RPBE + harmonic transition-state theory on rescaled r2SCAN geometries and vibrations gives diffusion of interstitial fluorine in Ta5N6 [No. 193] (parallel to [001], where diffusion is fastest, HF and H2 partial pressures of 1 bar each, dilute-solution approximation, ignoring compound formation) (remark: not checked against measurements; the real crystal is probably full of vacancies, unlike this ideal one; one saddle of the network is mostly a move of host atoms, with an assumed prefactor) a common logarithm of the permeability coefficient in atoms per metre per second at 100 °C of -54.8, a common logarithm of the permeability coefficient in atoms per metre per second at 400 °C of -22.8 and a common logarithm of the permeability coefficient in atoms per metre per second at 800 °C of -7.9.
r2SCAN + harmonic transition-state theory predicts that diffusion of interstitial iodine in IrO2 [No. 136] (parallel to [001], where diffusion is fastest, HI and H2 partial pressures of 1 bar each, dilute-solution approximation, ignoring compound formation) (remark: not checked against measurements; the small cell strains the interstitial, raising its energy; in at least one functional the barrier is too small to resolve; reaching this path from the most stable site may cost more) has a common logarithm of the permeability coefficient in atoms per metre per second at 100 °C of -105.7, a common logarithm of the permeability coefficient in atoms per metre per second at 400 °C of -51.3 and a common logarithm of the permeability coefficient in atoms per metre per second at 800 °C of -26.1.
r2SCAN + harmonic transition-state theory gives diffusion of interstitial nitrogen in WC [No. 187] (resting configuration: N substituting for C, displaced C atom pushed off its site, maximum-diffusivity direction, near-isotropic, P_NH3 = P_H2 = 1 bar, dilute solution assumed, no compound formed) (remark: not checked against measurements; a lower path may have been missed) a common logarithm of the permeability coefficient in atoms per metre per second at 100 °C of -71.4, a common logarithm of the permeability coefficient in atoms per metre per second at 400 °C of -28.8 and a common logarithm of the permeability coefficient in atoms per metre per second at 800 °C of -8.8.
PBEsol + harmonic transition-state theory on rescaled r2SCAN geometries and vibrations gives diffusion of interstitial argon in Ta2N [No. 162] (fastest in-plane direction within (001), 1 bar Ar, dilute limit, no compound formation) (remark: not checked against measurements; the lowest interstitial has a host atom off its site, which may take a high barrier to reach; in the undisturbed crystal it would dissolve less, bind to vacancies more strongly and perhaps move faster; the small cell strains the saddle, raising its energy) a common logarithm of the permeability coefficient in atoms per metre per second at 100 °C of -150.6, a common logarithm of the permeability coefficient in atoms per metre per second at 400 °C of -77.0 and a common logarithm of the permeability coefficient in atoms per metre per second at 800 °C of -42.8.